First-principles data

Crystal  System  Method  Remark  Result
substrate-free HfO2 film 3 cation layers thick, cut parallel to the (111) plane of the non-polar Pbcn crystal  clean slab, indexed to a 4.9 × 5.7 × 5.2 Å bulk cell  r2SCAN+rVV10  not checked against measurements; it may have no barrier to the lower form; only metastable; the k-mesh can miss a band edge  average ionization potential of the two surfaces 7.04 eV; Eea averaged over the two sides 2.48 eV; calculated Eg (counting any surface states) 4.6 eV
a free-standing (110) film of 8 cation layers cut from monoclinic (P21/c) ZrO2  2×1 cell, bare  r2SCAN+rVV10  not checked against measurements; the k-mesh can miss a band edge  average ionization potential of the two surfaces 6.04 eV; Eea averaged over the two sides 1.85 eV; calculated Eg (counting any surface states) 4.2 eV
free-standing Hf0.5Zr0.5O2 slab (parent phase: polar orthorhombic Pca21, orientation: (100), cation layers: 6)  1:1 replacement of O with NH on both faces, 2 per face per 26 Å² cell, Hf and Zr occupying alternate planes, polar along c  r2SCAN+rVV10  the same calculation in HSE06 missed its lab check; sensitive to the arrangement of H; the k-mesh can miss a band edge  E_vac − E_VBM(bulk) at the positive polar surface 5.82 eV; ionisation energy from the bulk band edge (polarisation's negative face) 5.99 eV